Simulation summary

Compound & Symmetry & Case & Method & Remark & Result \\
\hline
O₄SiZr & #141 & Li at the Zr position & r2SCAN meta-GGA & - & number of unpaired electrons in the 0 charge state 1; number of unpaired electrons in the -1 charge state 0.0; number of unpaired electrons in the -2 charge state 1; number of unpaired electrons in the -3 charge state 0.0; local magnetic moment on the Li atom in charge state 0, within its PAW sphere 0.00 μB \\
gaseous WCp2 & - & name: bis(cyclopentadienyl)tungsten & G0W0@ωB97X-D3(BJ)//ωB97X-D3(BJ) & not checked against measurements & binding energy of the occupied level numbered 13 from the HOMO, degenerate sets counted once 13.9 eV; binding energy of the occupied level numbered 14 from the HOMO, degenerate sets counted once 17.4 eV; binding energy of the occupied level numbered 15 from the HOMO, degenerate sets counted once 17.8 eV; binding energy of the occupied level numbered 16 from the HOMO, degenerate sets counted once 22.4 eV; binding energy of the occupied level numbered 17 from the HOMO, degenerate sets counted once 26.5 eV; binding energy of the occupied level numbered 18 from the HOMO, degenerate sets counted once 27.0 eV \\
amorphous In-Ga-Zn oxide (In:Ga:Zn = 2:3:1) & - & metal with a share of the trapped electrons at interstitial H (charge -1; with two electrons trapped on metals) & LAK ΔSCF on r²SCAN geometries & not checked against measurements; a learned potential made the glass; some sites may ionize in a larger cell; some sites include a lasting rearrangement of the glass; most sites are probably less stable than at charge +1 & dispersion (1 s.d.) of zinc 2p core-level shifts among the 4 such sites occupied by zinc 0.42 eV \\
ordered Hf₀.₅Zr₀.₅O₂ & #7 & F at the O position next to N at the O position, polar orthorhombic phase, Hf and Zr in alternate (001) planes, charge -1, spin 1/2, on the O site with 1 Hf and 2 Zr at a mean 2.11 Å and the O site with 2 Hf and 2 Zr at a mean 2.19 Å, about C1 symmetry, nucleus: Hf with 7 O at 2.06 to 2.23 Å, 3.38 Å from the atom with the most spin & HSE06 hybrid DFT & hardly checked against measurements for such a metal; the isotropic part lacks core polarization & ¹⁷⁷Hf A-tensor eigenvalue of smallest magnitude 23.8 MHz; principal component of A(¹⁷⁷Hf) with the second-largest magnitude 26.1 MHz; principal component of A(¹⁷⁷Hf) with the largest absolute value 26.5 MHz \\
uncoated RuAl(110) substrate & - & ordered monolayer of the amine C6H7N (R-NH2 → RNH2*, R = phenyl), surface density 3.99 molecules per nm², 2 in each cell & r²SCAN+rVV10 on rev-vdW-DF2 geometries & this kind of calculation missed its lab check; r2SCAN+rVV10's magnetism here may be an artefact; such changes were mostly too negative & overlayer-induced change in work function ΔW -2.00 eV \\
β-Si₃N₄(0001) with 6.0 F and 6.0 NH per nm² & - & Zr atom (bonded to 4 Cl, and to F of the surface) of intact adsorbed ZrCl4, at a coverage of 0.67/nm² & r²SCAN on r²SCAN+rVV10 geometries & - & ground-state partial charge on Zr from Bader analysis 2.37 e \\
SiHI2 adsorbed on Si-terminated MnP-type RhSi(011) (axes b < a < c) precovered with 8.8 Cl per nm² & - & 1.58 nm² cell & optB88-vdW//rev-vdW-DF2 & the same calculation in rev-vdW-DF2 missed its lab check on clean surfaces; an adsorbed state may be short-lived & coverage-induced change in adsorption energy from the clean surface (positive if weaker) 0.73 eV \\
two-monolayer pseudomorphic Ni film on Ru(0001) & - & - & GGA-PBEsol & the added element's arrangement is assumed & d-band center of surface-layer Ni relative to the Fermi level -1.21 eV \\
tetragonal (P42/nmc) HfO₂ co-doped with 12.5 at.% Al and 6.25 at.% W (cation basis) & - & fully relaxed, single Hf₂₆Al₄W₂O₆₄ SQS & r2SCAN meta-GGA & the same calculation in r2SCAN+rVV10 missed its lab check; the tetragonal cell is distorted, and is tetragonal only on average & direction-averaged clamped-strain static permittivity 32.6; lowest principal clamped static permittivity ε^S 17.7; intermediate principal value of the clamped static dielectric tensor 30.2; largest principal static εr at constant strain 49.7 \\
alpha-Al2O3 & R-3c & Hf on Al's site next to a vacancy of Al, charge +2, spin 2, about C1 symmetry, nucleus: Al with 6 O at 1.82 to 1.95 Å, 1.95 Å from the atom with the most spin, mean of 2 alike & r²SCAN on HSE06 geometries & the ground state is unsure; the isotropic part lacks core polarization & ²⁷Al isotropic hyperfine coupling constant -8.51 MHz; b(²⁷Al) = (A∥ − A_iso)/2 -0.30 MHz \\
LaCl₃ (10-10) surface & - & reaction La(CH3COO)2* + Cl* → La vacancy + LaCl(CH3COO)2(g) at a top La atom (originally bonded to 8 Cl), lateral cell area of 1.96 nm² & rev-vdW-DF2//r²SCAN+rVV10 & not checked against measurements & desorption energy (E_des) of the etch product 4.58 eV \\
amorphous In-Ga-Zn oxide (In:Ga:Zn = 5:1:3) & - & O atom (bonded to 3 In and 1 Zn; 3.81 Å from the defect) at two interstitial H from a split H2 (charge 0; as one H on metal and a hydroxyl; the metals nearest to either H are Zn at 1.7 Å, Zn at 2.0 Å, In at 2.5 Å, In at 2.6 Å and In at 2.6 Å) & r2SCAN meta-GGA & such values missed their lab check; a learned potential made the glass & ¹⁷O quadrupole coupling constant (C_Q) -2.36 MHz; asymmetry parameter η of the electric field gradient tensor 0.76 \\
amorphous ternary oxide containing indium and zinc in a mole ratio of 2 to 1 & - & O atom (of a hydroxyl; neighbours Zn at 2.03 Å (which has 5 O), Zn at 2.05 Å (4 O), Zn at 2.18 Å (6 O); H at 0.971 Å; 0.97 Å from the defect) at interstitial H (charge -1; as a hydroxyl; nearest metals Zn at 2.4 Å, Zn at 2.5 Å, Zn at 2.5 Å, Zn at 2.6 Å and In at 3.0 Å) & HSE06 on r²SCAN geometries & such values missed their lab check; a learned potential made the glass; it may ionize in a larger cell; metals trap two of the electrons, and in HSE06 such forms are almost never as stable as charge +1 & ¹⁷O quadrupole coupling constant (C_Q) -5.80 MHz; asymmetry parameter η of the electric field gradient tensor 0.54 \\
3C-CSi & - & Zn at the Si position, N↑ − N↓ equivalent to 2 μB at q = 0 and 1 μB at q = -1 & HISS & such barriers missed their lab check, and real ones can be far lower & nonradiative electron capture barrier in the Marcus approximation, charge state 0 before capture 1.05 eV; Marcus-theory energy barrier to hole capture, initial charge -1 0.21 eV \\
HfF₄ (-111) surface & - & reaction Hf(acac)4* → Hf vacancy + Hf(acac)4(g) at a top Hf atom (originally bonded to 6 F), lateral cell area of 1.78 nm² & HSE06-D3(BJ)//r²SCAN+rVV10 & not checked against measurements; a state may be metastable; crowded by its periodic images & desorption energy (E_des) of the etch product 3.11 eV \\
initially unpassivated iridium (111) surface with oxygen adsorbed to an areal density of 1.3 atoms/nm² & - & reaction 1/2 O2(g) → O(surface), lateral cell area of 0.76 nm² & RPBE//r²SCAN+rVV10 & r2SCAN+rVV10 missed its lab check & mean energy change of the reaction on going from zero to this coverage -1.46 eV \\
amorphous SiO₂ with 4.1 OH/nm² & - & band of the rock of CH3 bonded to C (mixed with the rock of CH3 bonded to N; rock of CH2 bonded to C and N; the higher in wavenumber of 2 such; one mode per cell) at the reacting site after the step O-H* + (O)2Hf(NEtMe)2* → (O)3Hf(NEtMe)* + HNEtMe (earlier: Hf(NEtMe)4 binds at O-H and loses NEtMe as HNEtMe, then the grafted group loses NEtMe as HNEtMe to another O-H), lateral cell size 1.5 nm² & r²SCAN+rVV10 & such values missed their lab check in r2SCAN+rVV10; one small patch, and a learned potential made the glass; the product may have lower forms & harmonic wavenumber 1238 1/cm \\
gaseous Ge(NH2)(dmamp) & - & name: amido(1-dimethylamino-2-methyl-2-propoxo)germanium & G0W0@ωB97X-D3(BJ)//ωB97X-D3(BJ) & - & binding energy of the occupied level numbered 1 from the HOMO, degenerate sets counted once 7.8 eV; binding energy of the occupied level numbered 2 from the HOMO, degenerate sets counted once 9.2 eV; binding energy of the occupied level numbered 3 from the HOMO, degenerate sets counted once 9.6 eV; binding energy of the occupied level numbered 4 from the HOMO, degenerate sets counted once 10.1 eV; binding energy of the occupied level numbered 5 from the HOMO, degenerate sets counted once 10.9 eV; binding energy of the occupied level numbered 6 from the HOMO, degenerate sets counted once 12.3 eV \\
bare Ta(110) surface & - & ordered monolayer of the carboxylic acid C12H25NO2 (R-COOH → RCOO* + ½ H2, R = 11-aminoundecyl), surface density 5.21 molecules per nm², 2 in each cell & rev-vdW-DF2 & this kind of calculation missed its lab check; a carboxylate has bent over, and binds through its carbon too & monolayer thickness (top atom of the uncoated surface to top atom of the molecules, excluding H) 17.0 Å \\
substitutional Pt on the Ta site 3.3 Å below the N-terminated ε-TaN(10-11) surface & - & - & rev-vdW-DF2 & - & height of Pt relative to the top atomic plane of the clean surface -2.96 Å; Pt offset from the lattice site 0.47 Å; shortest d(Pt–N) 2.12 Å; shortest d(Pt–Ta) 2.59 Å; Bader charge on Pt -0.23 e; maximum relaxation distance of any host atom 0.20 Å \\
AgCl (100) surface & - & reaction Ag(py)* + Cl* → Ag vacancy + AgCl(py)(g) (py = pyridine) at a top Ag atom (originally bonded to 4 Cl), lateral cell area of 1.81 nm² & RPBE//r²SCAN+rVV10 & not checked against measurements; the whole slab distorted, so it may not be the real surface & desorption energy (E_des) of the etch product -0.18 eV \\
the gas-phase dissociative electron attachment e⁻ + PMe2(tBu) → PMe(tBu) + CH3⁻ & - & - & PBE0-D3(BJ)//ωB97X-D3(BJ) & not checked against measurements & thermodynamic threshold (T = 0 K) 3.10 eV \\
a-In–Ga–Zn–O with cation ratio In:Ga:Zn = 1:3:2 & - & O atom (neighbours Ga at 1.82 Å (which has 4 O), Zn at 2.07 Å (4 O), Zn at 2.15 Å (5 O), In at 2.22 Å (5 O); 3.13 Å from the defect) at an O vacancy holding one H (charge -1; as H on metal; the missing O was bonded to 2 Ga and 2 Zn; nearest metals Ga at 1.8 Å, Zn at 2.2 Å, Ga at 2.4 Å, Zn at 3.3 Å and Ga at 3.6 Å) & LAK on r²SCAN geometries & such values missed their lab check; a learned potential made the glass; metals trap two of the electrons, and in HSE06 such forms are almost never as stable as charge +1 & ¹⁷O quadrupole coupling constant (C_Q) -3.15 MHz; asymmetry parameter η of the electric field gradient tensor 0.85 \\
orthorhombic GeSe & - & Nb at the Ge position & HSE06 hybrid DFT & - & lowest thermodynamically stable charge state -1 e \\
one Ti adatom at the A step of Os(0001), the step with a square microfacet & - & - & r²SCAN+rVV10 & - & distance to the closest Os atom at the foot of the step 2.50 Å; qB at the foot of the step 1.33 e; Hirshfeld spin moment, absolute value, at the step's foot 0.00 μB \\
amorphous InGaZnO4 & - & reaction In-O + NH3 → In-NH2 + H-O of one molecule with one In-O bond, at one 2.13 Å bond picked as typical, with the attacked In bonded to 5 O, and the leaving O to 1 Ga, 2 Zn and 1 In at angles of 110°, 114° and 116° to the bond, at the transition state & r²SCAN+rVV10 & a learned potential made the glass; other bonds change too & QTAIM charge of the attacked In center 1.89 e; Bader charge on the leaving O atom -1.30 e; Bader charge q of the N from the incoming molecule -1.45 e; Bader charge on the transferred H atom 0.60 e \\
single Co adatom on the Mo(110) surface whose outermost layer is one-quarter Pb & - & - & transition-state theory on RPBE with r²SCAN+rVV10's prefactor & not checked against measurements; a lower route may have been missed; the adatom is metastable, as it's lower once it enters or rearranges the surface; the added element's arrangement is assumed & single-path hopping rate in the most favourable direction at 25 °C 3.5e-06 s⁻¹; single-path hopping rate in the most favourable direction at 100 °C 0.015 s⁻¹; single-path hopping rate in the most favourable direction at 250 °C 200 s⁻¹; single-path hopping rate in the most favourable direction at 400 °C 39000 s⁻¹ \\
threefold-coordinated Si atom bonded to two Si and one O, close to the Al₂O₃/Si(001) interface & - & 0.6 Å into the Si from interface 1, the upper (001) face of Si against Al2O3, total charge 0, reaction: Si• + H2 → Si-H + H & RPBE & one path at one site in one model; may include a change elsewhere in the stack; the same calculation in HSE06 missed its lab check & reaction energy at infinite separation of reactants and products 1.40 eV \\
single Zn adatom on W(110)-(2×1)-O with 0.5 ML of O in threefold hollow sites & - & adsorbed without reacting with the surface & r²SCAN+rVV10 & this method missed its lab check & adatom adsorption energy vs. free atom, sign chosen so that positive means bound 1.13 eV \\
TiN & Fm-3m & dissolved Sc, rich limits set by the pure elements or spontaneous vacancies, ignoring other compounds & optB86b-vdW on r²SCAN geometries & the same calculation in r2SCAN missed its lab check & equilibrium activation energy Q for diffusion via Ti vacancies in the Ti-rich limit, measured from its lowest-energy site 6.37 eV; equilibrium Ea for Ti-vacancy-assisted diffusion from the ground-state site, N-rich 3.86 eV \\
ordered Mg₀.₁₂₅Zn₀.₈₇₅Se & #216 & Ni at the Zn position, ordered-alloy host, Wyckoff position 24g, coordinated by 4 Se atoms (mean bond length 2.46 Å) & r2SCAN meta-GGA & - & Bader charge of the Ni atom in charge state +1 0.72 e; Bader charge of the Ni atom in charge state 0 0.73 e; Bader charge of the Ni atom in charge state -1 0.45 e \\
a-In₂O₃ & - & O atom (neighbours In at 2.15 Å (which has 6 O), In at 2.17 Å (4 O), In at 2.18 Å (6 O), In at 2.24 Å (5 O); 2.6 Å from the defect) at an O vacancy with one H 2.1 Å away (charge -1; as H on metal; the missing O was bonded to 3 In; the metals nearest to the vacant site are In at 1.6 Å, In at 1.8 Å, In at 2.1 Å, In at 3.6 Å and In at 3.8 Å) & LAK on r²SCAN geometries & such values missed their lab check; a learned potential made the glass; it may ionize in a larger cell; metals trap two of the electrons, and in HSE06 such forms are almost never as stable as charge +1 & ¹⁷O quadrupole coupling constant (C_Q) 2.08 MHz; asymmetry parameter η of the electric field gradient tensor 0.64 \\